Calculated properties

Crystal; Symmetry; Case; Method; Remark; Result
TiSeTe; -; 2D sheet; PBE; -; in-plane ⟨Y2D⟩ 54.84 N/m
Bi2ScAlO6; C2/m; -; SCAN; doubtful: it includes the strain energy of another functional's geometry; formation energy from the elements -2.3 eV per atom
AlB3As4; Pmm2; at a pressure of 1 GPa; GFN1-xTB (tight binding); -; volume 17 A^3/atom
Cd2BeS3; P3m1; -; PBEsol; -; "minimum optical phonon frequency ω_min at the Γ point (imaginary modes negative) 33.79 cm-1; ⟨ε∞⟩ 6.052; directionally averaged long-wavelength refractive index 2.460"